Computed values

KO4YZr in Pbcm; HSE; theoretical energy band gap 5.1 eV
Br12Hf2SiZr4(110) slab in P-1; r2SCAN+rVV10; E_surf 0.2 J m-2
CaGeO3 garnet; r²SCAN; energy separation to the next conduction band at the CBM 1.78 eV; minimum splitting between the top two valence bands near the VBM 0.00 eV; smallest principal effective mass of holes 6.20 mₑ; hole effective mass in the heaviest direction 16.14 mₑ; depth of the highest opposite-spin valence state below the valence band maximum 0.00 eV; VB1–VB2 splitting at the VBM 0.00 eV
BaCu4KS4 in Cmmm; r²SCAN; G-modulus 26 GPa; Young's modulus (Y) 68 GPa
Fe8Ga(210) slab in I4/mmm; r²SCAN; E_surf 2.3 J m-2
CuI2LaO(001) slab in P2_1/m; r²SCAN; E_surf 0.0 J m-2
Na2Nb2MoO6 in C2221; r²SCAN; theoretical energy band gap 1.5 eV
Ir4MnW3 in P2/m; r²SCAN; total magnetic moment per atom 0.0 μB/atom
Cs2Cu2GeO6Ti in P2_1/m; r2SCAN+rVV10; formation energy -1.9 eV/atom
CaIn8Sc7Te16 in C2/m; r²SCAN; density 5.56 g cm⁻³; energy above the lowest-energy combination of other phases 34 meV atom⁻¹; cohesive energy 3.69 eV/atom; density of states at the Fermi level 0.07 per eV per atom
AuO4Re in Cmcm; HSE; theoretical energy band gap 3.1 eV
La2LiO16Sr6V3 in P-1; r2SCAN+U (remark: the magnetic order is undecided); total magnetic moment per atom 0.0 μB/atom